DFT results

rev-vdW-DF2 run on 2,2,6,6-tetramethyl-3,5-heptanedione (enol) adsorbed on Mo(110), with half a layer of O in threefold hollows (2×1), non-dissociative adsorption, θ = 0.55 nm⁻² (remark: at best metastable, as a reacted form is lower in r2SCAN+rVV10) finished: shortest adsorbate–surface O–Mo distance = 2.26 Å